Relaxed structures from a DFT study of Mo on Si's site at the 30° Shockley partial in Si (Fd-3m)

They can include metastable forms and reference structures, such as a clean host or a free molecule. Learned potentials proposed many of the starting structures, and made any amorphous part.

The defect in the dipole's cell (MoSi575, charge +1, net moment 1 μB), relaxed in r2SCAN:
576
Lattice="20.5541 -18.8822 0.9265 19.5229 18.8822 -0.7957 0 0 15.3992" pbc="T T T"
Si 11.99 9.025 -0.317
Si 27.569 9.819 -0.263
Si 25.386 6.669 -0.167
Si 25.363 9.018 -0.183
Si 14.229 9.805 -0.206
Si 14.254 12.174 -0.192
Si 16.552 3.53 -0.08
Si 23.236 3.528 -0.057
Si 16.5 5.886 -0.15
Si 23.176 5.88 -0.119
Si 18.725 6.666 -0.12
Si 18.706 9.022 -0.141
Si 20.929 9.805 -0.136
Si 20.938 12.161 -0.111
Si 16.497 12.946 -0.125
Si 23.157 12.948 -0.136
Si 16.555 15.305 -0.061
Si 23.19 15.304 -0.073
Si 21.028 2.739 -0.035
Si 18.796 16.102 -0.028
Si 12.379 -0.411 0.143
Si 18.93 -0.396 0.093
Si 25.769 -0.369 0.109
Si 14.553 0.388 0.073
Si 21.14 0.387 0.082
Si 28.041 0.432 0.108
Si 19.057 -2.749 0.187
Si 12.423 -2.778 0.266
Si 25.796 -2.724 0.279
Si 28.085 -6.664 0.409
Si 10.288 -6.034 0.433
Si 10.284 -3.725 0.434
Si 30.315 -5.848 0.509
Si 30.309 -3.458 0.458
Si 8.049 -6.73 0.554
Si 5.874 -2.774 0.666
Si 32.586 -2.76 0.746
Si 5.945 -0.393 0.842
Si 3.778 0.409 0.932
Si 32.643 -0.413 1.048
Si 39.531 -0.412 1.059
Si 37.336 0.406 1.088
Si 4.059 2.762 1.157
Si 6.329 3.528 1.24
Si 6.374 5.892 1.318
Si 33.093 3.593 1.408
Si 30.862 2.851 1.463
Si 33.129 5.947 1.471
Si 8.624 6.643 1.519
Si 28.707 6.703 1.612
Si 28.694 9.047 1.635
Si 10.872 9.834 1.581
Si 9.181 -0.624 1.714
Si 10.949 2.692 1.68
Si 13.135 5.877 1.682
Si 26.509 5.89 1.746
Si 15.355 9.028 1.733
Si 24.253 9.798 1.75
Si 13.174 3.513 1.764
Si 26.564 3.537 1.805
Si 19.844 5.879 1.813
Si 15.366 6.665 1.759
Si 22.061 6.662 1.804
Si 22.038 9.015 1.786
Si 17.587 9.806 1.78
Si 24.253 12.147 1.771
Si 17.604 12.166 1.804
Si 19.833 12.95 1.822
Si 17.683 2.743 1.867
Si 24.364 2.741 1.868
Si 19.901 3.525 1.875
Si 19.882 15.308 1.89
Si 22.108 16.105 1.875
Si 15.603 -0.4 2.046
Si 22.304 -0.399 1.996
Si 11.243 0.366 2.038
Si 17.81 0.39 2.011
Si 24.52 0.389 1.969
Si 17.959 -16.108 2.08
Si 20.188 -15.314 2.07
Si 20.241 -12.955 2.145
Si 20.188 -3.533 2.119
Si 15.729 -2.753 2.131
Si 22.408 -2.751 2.128
Si 29.313 -0.19 2.133
Si 15.82 -12.159 2.19
Si 22.474 -12.17 2.164
Si 15.82 -9.806 2.223
Si 22.496 -9.806 2.196
Si 18.039 -9.025 2.189
Si 24.732 -9.022 2.246
Si 18.019 -6.67 2.179
Si 24.735 -6.651 2.229
Si 13.572 -5.904 2.241
Si 20.238 -5.888 2.172
Si 13.53 -3.551 2.192
Si 26.972 -3.463 2.237
Si 11.389 -9.063 2.345
Si 26.974 -5.847 2.309
Si 9.168 -2.884 2.325
Si 29.217 -2.597 2.337
Si 29.198 -9.856 2.405
Si 11.377 -6.724 2.368
Si 31.438 -6.666 2.467
Si 6.942 -5.957 2.496
Si 6.959 -3.619 2.541
Si 33.683 -5.902 2.642
Si 33.722 -3.527 2.706
Si 7.249 0.365 2.691
Mo 31.568 0.945 2.741
Si 35.989 -2.79 2.792
Si 2.706 -0.409 2.85
Si 0.513 0.401 2.896
Si 36.196 -0.43 2.966
Si 34.036 0.456 3.126
Si 7.474 2.704 3.148
Si 34.18 2.822 3.332
Si 32.033 6.713 3.418
Si 9.746 3.43 3.536
Si 29.818 3.6 3.501
Si 9.751 5.821 3.478
Si 29.82 5.948 3.517
Si 11.99 9.026 3.533
Si 11.987 6.645 3.579
Si 14.225 9.816 3.641
Si 27.582 9.809 3.579
Si 14.319 2.734 3.73
Si 27.653 2.744 3.742
Si 16.495 5.882 3.7
Si 23.184 5.88 3.727
Si 18.721 6.663 3.729
Si 25.395 6.672 3.675
Si 18.706 9.021 3.707
Si 25.369 9.022 3.663
Si 20.929 9.805 3.712
Si 14.243 12.19 3.659
Si 20.943 12.163 3.735
Si 23.165 12.949 3.711
Si 16.487 12.955 3.727
Si 21.032 2.74 3.808
Si 16.546 3.524 3.771
Si 23.24 3.526 3.785
Si 16.536 15.316 3.801
Si 23.212 15.307 3.772
Si 18.775 16.105 3.823
Si 18.967 -0.396 3.926
Si 25.587 -0.398 3.934
Si 21.175 0.388 3.91
Si 27.789 0.387 3.866
Si 21.27 -16.115 3.986
Si 16.886 -15.294 4.029
Si 23.514 -15.321 4.014
Si 19.063 -2.75 4.032
Si 12.228 -0.429 4.047
Si 14.443 0.385 3.952
Si 23.573 -12.962 4.092
Si 16.915 -12.941 4.104
Si 19.139 -12.165 4.079
Si 19.147 -9.808 4.111
Si 21.373 -9.029 4.117
Si 21.357 -6.672 4.105
Si 16.905 -5.892 4.105
Si 23.584 -5.894 4.136
Si 16.853 -3.539 4.055
Si 23.539 -3.538 4.073
Si 12.417 -2.775 4.122
Si 25.764 -2.745 4.117
Si 25.816 -12.188 4.159
Si 12.507 -9.835 4.239
Si 25.843 -9.82 4.184
Si 14.713 -9.031 4.16
Si 14.694 -6.68 4.153
Si 28.083 -9.042 4.302
Si 28.092 -6.661 4.26
Si 10.245 -5.914 4.289
Si 10.225 -3.553 4.296
Si 30.339 -3.463 4.303
Si 8.047 -6.726 4.402
Si 30.329 -5.85 4.363
Si 5.915 -2.794 4.507
Si 32.615 -2.753 4.646
Si 6.124 -0.431 4.629
Si 3.914 0.391 4.734
Si 39.441 -0.406 4.917
Si 32.889 -0.417 4.995
Si 37.227 0.405 4.972
Si 4.078 2.754 4.995
Si 30.765 0.543 5.059
Si 6.343 3.518 5.073
Si 6.382 5.886 5.158
Si 33.112 3.629 5.289
Si 33.13 5.966 5.331
Si 30.916 2.849 5.425
Si 8.629 6.643 5.364
Si 10.873 9.835 5.433
Si 10.922 2.678 5.545
Si 13.127 5.866 5.535
Si 28.709 6.686 5.477
Si 28.695 9.034 5.484
Si 13.16 3.498 5.618
Si 26.502 5.896 5.598
Si 15.36 6.66 5.607
Si 22.063 6.662 5.649
Si 15.353 9.025 5.577
Si 22.038 9.014 5.633
Si 17.587 9.804 5.626
Si 24.253 9.796 5.597
Si 24.249 12.144 5.624
Si 17.606 12.164 5.647
Si 17.688 2.743 5.712
Si 24.347 2.741 5.721
Si 19.904 3.525 5.721
Si 26.541 3.547 5.654
Si 19.847 5.879 5.659
Si 19.836 12.951 5.665
Si 19.887 15.31 5.729
Si 22.115 16.106 5.712
Si 17.836 0.391 5.831
Si 24.469 0.39 5.847
Si 17.937 -16.114 5.942
Si 20.171 -15.32 5.922
Si 15.637 -0.401 5.85
Si 22.267 -0.402 5.864
Si 28.837 -0.431 5.867
Si 20.229 -12.962 5.998
Si 15.823 -12.152 6.048
Si 22.461 -12.177 6.016
Si 22.482 -9.818 6.047
Si 18.039 -9.023 6.042
Si 18.017 -6.67 6.033
Si 20.235 -5.889 6.024
Si 13.536 -3.556 6.04
Si 20.183 -3.535 5.97
Si 15.734 -2.755 5.972
Si 22.402 -2.754 5.979
Si 11.092 0.347 5.989
Si 15.822 -9.802 6.077
Si 24.716 -9.042 6.097
Si 24.707 -6.681 6.078
Si 13.577 -5.909 6.083
Si 26.9 -3.539 6.083
Si 11.388 -9.069 6.168
Si 11.379 -6.731 6.168
Si 26.94 -5.9 6.158
Si 29.137 -2.75 6.173
Si 29.199 -9.856 6.253
Si 31.442 -6.666 6.325
Si 6.936 -5.96 6.348
Si 9.143 -2.874 6.302
Si 6.942 -3.623 6.418
Si 33.685 -5.902 6.509
Si 33.73 -3.532 6.591
Si 2.75 -0.405 6.635
Si 7.088 0.393 6.642
Si 35.986 -2.766 6.662
Si 0.548 0.401 6.691
Si 36.109 -0.399 6.893
Si 9.14 -0.621 6.956
Si 33.902 0.452 7.014
Si 7.445 2.723 7.017
Si 34.158 2.804 7.18
Si 9.744 5.827 7.332
Si 32.022 6.728 7.278
Si 9.731 3.439 7.392
Si 29.819 3.573 7.403
Si 29.82 5.925 7.391
Si 11.983 6.644 7.43
Si 11.991 9.023 7.383
Si 27.572 9.811 7.418
Si 16.501 5.885 7.547
Si 25.385 6.671 7.528
Si 25.363 9.019 7.513
Si 14.231 9.805 7.491
Si 14.257 12.173 7.507
Si 14.334 2.734 7.577
Si 27.64 2.767 7.584
Si 16.554 3.529 7.617
Si 23.229 3.528 7.638
Si 23.176 5.88 7.577
Si 18.727 6.664 7.577
Si 18.707 9.022 7.556
Si 20.93 9.805 7.561
Si 20.937 12.162 7.584
Si 16.498 12.95 7.572
Si 23.156 12.948 7.56
Si 16.558 15.309 7.641
Si 23.19 15.305 7.623
Si 21.022 2.739 7.661
Si 18.797 16.104 7.669
Si 21.278 -16.117 7.827
Si 12.383 -0.412 7.843
Si 18.927 -0.397 7.788
Si 25.585 -0.405 7.787
Si 14.557 0.387 7.773
Si 21.135 0.386 7.773
Si 27.77 0.42 7.759
Si 16.862 -15.309 7.892
Si 23.522 -15.326 7.852
Si 23.576 -12.967 7.935
Si 19.131 -12.171 7.932
Si 16.846 -3.535 7.907
Si 23.528 -3.541 7.926
Si 19.056 -2.75 7.884
Si 16.908 -12.953 7.959
Si 25.82 -12.198 8.004
Si 19.145 -9.814 7.962
Si 25.841 -9.829 8.032
Si 14.708 -9.028 8.013
Si 21.369 -9.033 7.969
Si 14.685 -6.678 8.007
Si 21.353 -6.676 7.956
Si 16.897 -5.889 7.957
Si 23.579 -5.898 7.988
Si 12.425 -2.779 7.965
Si 25.752 -2.755 7.974
Si 12.492 -9.809 8.094
Si 28.083 -6.67 8.112
Si 10.289 -6.035 8.131
Si 10.284 -3.726 8.132
Si 28.081 -9.05 8.153
Si 8.051 -6.735 8.243
Si 30.32 -5.853 8.216
Si 30.323 -3.465 8.17
Si 5.873 -2.773 8.361
Si 32.592 -2.719 8.512
Si 5.94 -0.392 8.533
Si 3.771 0.409 8.62
Si 39.53 -0.409 8.74
Si 37.337 0.403 8.781
Si 4.057 2.762 8.854
Si 6.327 3.526 8.938
Si 32.798 -0.374 8.956
Si 6.373 5.891 9.017
Si 33.106 3.62 9.14
Si 33.132 5.957 9.179
Si 8.624 6.642 9.219
Si 30.901 2.873 9.345
Si 28.691 6.732 9.31
Si 28.685 9.067 9.328
Si 10.874 9.831 9.282
Si 9.179 -0.624 9.412
Si 10.949 2.692 9.38
Si 13.136 5.875 9.381
Si 26.5 5.902 9.448
Si 15.358 9.023 9.428
Si 24.253 9.799 9.447
Si 13.175 3.512 9.464
Si 26.538 3.549 9.512
Si 19.845 5.879 9.512
Si 15.368 6.662 9.456
Si 22.062 6.662 9.503
Si 22.038 9.016 9.484
Si 17.59 9.805 9.477
Si 24.252 12.148 9.468
Si 17.608 12.164 9.499
Si 19.836 12.95 9.519
Si 17.684 2.743 9.567
Si 24.344 2.744 9.569
Si 19.902 3.524 9.576
Si 19.887 15.307 9.586
Si 22.111 16.105 9.573
Si 15.609 -0.399 9.747
Si 22.264 -0.402 9.707
Si 28.818 -0.386 9.717
Si 11.242 0.365 9.737
Si 17.819 0.391 9.715
Si 24.46 0.391 9.692
Si 17.963 -16.114 9.785
Si 20.187 -15.318 9.769
Si 20.238 -12.961 9.845
Si 20.18 -3.535 9.821
Si 15.732 -2.752 9.831
Si 22.397 -2.754 9.832
Si 15.821 -12.151 9.9
Si 22.468 -12.179 9.864
Si 15.823 -9.802 9.926
Si 22.485 -9.82 9.896
Si 18.039 -9.023 9.89
Si 24.718 -9.043 9.946
Si 18.017 -6.67 9.88
Si 24.706 -6.682 9.929
Si 13.574 -5.902 9.941
Si 20.234 -5.889 9.874
Si 13.532 -3.549 9.892
Si 26.898 -3.534 9.938
Si 11.386 -9.057 10.048
Si 26.938 -5.897 10.01
Si 9.167 -2.884 10.023
Si 29.121 -2.716 10.024
Si 30.883 0.614 9.965
Si 29.198 -9.858 10.106
Si 11.377 -6.72 10.069
Si 31.449 -6.67 10.169
Si 6.941 -5.958 10.187
Si 6.958 -3.619 10.235
Si 33.697 -5.912 10.348
Si 33.745 -3.547 10.413
Si 7.242 0.363 10.388
Si 36.011 -2.778 10.497
Si 2.709 -0.408 10.541
Si 0.518 0.4 10.585
Si 36.286 -0.423 10.702
Si 34.128 0.388 10.79
Si 7.472 2.703 10.847
Si 34.202 2.766 11.002
Si 32.028 6.726 11.122
Si 9.745 3.428 11.235
Si 29.785 3.727 11.224
Si 9.75 5.82 11.178
Si 29.788 6.035 11.236
Si 11.991 9.022 11.234
Si 11.986 6.642 11.279
Si 14.231 9.802 11.341
Si 27.575 9.826 11.276
Si 14.32 2.734 11.431
Si 27.654 2.771 11.432
Si 16.496 5.882 11.4
Si 23.181 5.882 11.43
Si 18.723 6.663 11.429
Si 25.389 6.677 11.38
Si 18.707 9.021 11.406
Si 25.366 9.027 11.365
Si 20.931 9.805 11.412
Si 14.256 12.168 11.355
Si 20.944 12.163 11.435
Si 16.496 12.945 11.426
Si 23.166 12.949 11.41
Si 21.029 2.74 11.513
Si 16.547 3.524 11.471
Si 23.235 3.528 11.492
Si 16.553 15.304 11.493
Si 23.212 15.307 11.471
Si 18.789 16.102 11.523
Si 18.971 -0.393 11.64
Si 21.18 0.39 11.637
Si 27.71 0.407 11.617
Si 21.273 -16.116 11.685
Si 16.882 -15.308 11.732
Si 23.515 -15.322 11.714
Si 19.065 -2.747 11.738
Si 12.229 -0.428 11.746
Si 25.538 -0.397 11.655
Si 14.445 0.385 11.652
Si 16.919 -12.952 11.803
Si 23.574 -12.963 11.792
Si 19.138 -12.168 11.779
Si 19.147 -9.811 11.811
Si 21.371 -9.031 11.818
Si 21.353 -6.674 11.807
Si 16.908 -5.888 11.807
Si 23.579 -5.897 11.838
Si 16.856 -3.535 11.757
Si 23.529 -3.54 11.779
Si 12.417 -2.773 11.822
Si 25.749 -2.746 11.827
Si 25.816 -12.19 11.86
Si 12.511 -9.826 11.942
Si 25.842 -9.822 11.885
Si 14.716 -9.022 11.861
Si 14.697 -6.673 11.855
Si 28.083 -9.044 12.003
Si 28.091 -6.665 11.959
Si 10.244 -5.91 11.989
Si 10.225 -3.55 11.996
Si 30.342 -3.46 12.001
Si 8.042 -6.714 12.1
Si 30.329 -5.848 12.054
Si 5.916 -2.797 12.206
Si 32.629 -2.744 12.33
Si 6.121 -0.433 12.329
Si 3.91 0.39 12.435
Si 30.944 0.607 12.424
Si 39.497 -0.411 12.632
Si 32.998 -0.414 12.684
Si 37.31 0.399 12.677
Si 4.078 2.754 12.696
Si 6.342 3.517 12.773
Si 33.139 3.618 12.948
Si 6.382 5.886 12.859
Si 30.941 2.871 13.036
Si 33.146 5.956 13.018
Si 8.629 6.642 13.064
Si 10.873 9.836 13.131
Si 10.921 2.678 13.245
Si 13.126 5.865 13.235
Si 28.686 6.749 13.184
Si 28.684 9.079 13.193
Si 13.159 3.498 13.318
Si 26.501 5.901 13.302
Si 15.361 6.657 13.309
Si 15.354 9.021 13.28
Si 22.037 9.015 13.335
Si 17.588 9.801 13.328
Si 24.252 9.797 13.301
Si 24.249 12.146 13.326
Si 17.609 12.161 13.349
Si 17.688 2.745 13.416
Si 24.351 2.742 13.425
Si 19.905 3.526 13.426
Si 26.542 3.546 13.355
Si 19.846 5.881 13.362
Si 22.063 6.663 13.353
Si 19.839 12.949 13.368
Si 19.891 15.306 13.431
Si 22.119 16.106 13.416
Si 29.021 -0.34 13.47
Si 17.834 0.393 13.538
Si 17.956 -16.116 13.637
Si 20.182 -15.316 13.625
Si 15.636 -0.399 13.553
Si 22.299 -0.395 13.594
Si 24.513 0.395 13.601
Si 20.237 -12.958 13.697
Si 22.466 -12.171 13.717
Si 15.83 -12.146 13.741
Si 22.488 -9.812 13.747
Si 18.044 -9.019 13.742
Si 18.021 -6.666 13.735
Si 20.24 -5.884 13.727
Si 13.536 -3.552 13.74
Si 20.189 -3.53 13.675
Si 15.735 -2.752 13.673
Si 22.41 -2.749 13.69
Si 11.09 0.347 13.687
Si 15.828 -9.798 13.775
Si 24.722 -9.032 13.797
Si 24.719 -6.668 13.777
Si 13.578 -5.904 13.783
Si 26.926 -3.509 13.78
Si 11.388 -9.061 13.87
Si 11.38 -6.725 13.869
Si 26.953 -5.878 13.854
Si 29.16 -2.687 13.85
Si 29.199 -9.856 13.954
Si 31.442 -6.662 14.019
Si 9.142 -2.873 14.003
Si 6.935 -5.96 14.053
Si 6.942 -3.623 14.121
Si 33.694 -5.921 14.197
Si 33.745 -3.56 14.252
Si 36 -2.782 14.35
Si 2.764 -0.406 14.349
Si 7.085 0.392 14.343
Si 0.567 0.399 14.41
Si 36.187 -0.422 14.583
Si 9.138 -0.621 14.657
Si 33.993 0.407 14.684
Si 7.445 2.721 14.717
Si 34.168 2.769 14.851
Si 29.806 3.62 14.975
Si 9.743 5.826 15.031
Si 32.036 6.727 14.961
Si 9.73 3.438 15.092
Si 29.825 5.96 15.059
Si 11.983 6.645 15.13
Si 14.332 2.734 15.277
Si 27.666 2.752 15.269
Si 21.284 -16.115 15.53
Si 16.862 -15.313 15.581
Si 23.525 -15.324 15.556
Si 23.579 -12.964 15.635
Si 19.135 -12.168 15.63
Si 16.847 -3.533 15.607
Si 23.562 -3.519 15.629
Si 16.913 -12.955 15.651
Si 25.822 -12.194 15.704
Si 19.151 -9.809 15.661
Si 25.844 -9.824 15.732
Si 14.711 -9.024 15.709
Si 21.377 -9.024 15.669
Si 14.686 -6.675 15.706
Si 21.368 -6.665 15.657
Si 16.898 -5.886 15.657
Si 23.598 -5.879 15.689
Si 12.499 -9.809 15.79
Si 28.081 -9.045 15.852
